tetragonal AlNbN₂ in I4₁/amd, No. 141 was studied in PET-OMat-S (machine-learned potential), where its G_H equals 131.1 GPa, its VRH Young's modulus equals 338.2 GPa, its elastic stiffness coefficient c11 equals 486.3 GPa, its elastic stiffness coefficient c12 equals 180.4 GPa, its elastic stiffness coefficient c13 equals 116.9 GPa and its elastic stiffness coefficient c33 equals 619.0 GPa.

tetragonal GaAl₂CuLa in I4mm, No. 107 (+1.5% biaxial strain in the (001) plane) was studied in DFT-r2SCAN, where its mean density of states in a window of roughly ±0.2 eV centred on E_F equals 0.283 states/eV per atom, its strain energy per atom equals 3.431 meV/atom and its mean in-plane stress σ_∥ (positive = tensile) equals 1.934 GPa.

Within DFT-r2SCAN, tetragonal Ni₂Ru₂Mo in I4mm, No. 107 (+1.5% shear strain between [001] and [110]) (remark: without LO-TO splitting) is found to have a highest optical phonon frequency at Γ of 250 1/cm.

tetragonal AlNi₄PdP in P4/mmm, No. 123 was studied in SevenNet-0 (machine-learned potential), where its lowest zone-center optical phonon frequency (negative if imaginary) equals 89.79 1/cm.

Within DFT-PBEsol, hexagonal TiBC in P6₃/mmc, No. 194 (on the lattice of ScBC) (remark: doubtful) is found to have an electron-phonon resistivity at 300 K of 57 micro-ohm cm.

Within r2SCAN+SOC, trigonal Zr₂CN in P3m1, No. 156 is found to have a mean density of states in a window of roughly ±0.4 eV centred on E_F of 0.240 states/eV per atom.

Within MACE-MPA-0 (machine-learned potential), rhombohedral Sn₄CdS₅ in R3̄m, No. 166 is found to have a lowest zone-center optical phonon frequency (negative if imaginary) of 33.33 1/cm.

Within DFT (LDA), rhombohedral CdHg₃SSe₃ in R3m, No. 160 (remark: doubtful: it includes the strain energy of another functional's geometry) is found to have an enthalpy of formation of -0.2 eV atom⁻¹.

monoclinic AlCdLiS₃ in Cm, No. 8 was studied in DFT-r2SCAN, where its lowest zone-center optical phonon frequency (negative if imaginary) equals 72.75 1/cm.

Within SevenNet-0 (machine-learned potential), orthorhombic Cd₂Fe in Cmcm, No. 63 is found to have an enthalpy of formation of 0.3 eV atom⁻¹.

Within DFT-r2SCAN, tetragonal CdRb₂F₄ in I4/mmm, No. 139 (+1.6% biaxial strain in the (001) plane) is found to have a volume per atom of 20 Å3/atom.

Within r2SCAN+rVV10, monoclinic V₃S₅Se in Cm, No. 8 is found to have a volume per atom of 17 Å3/atom.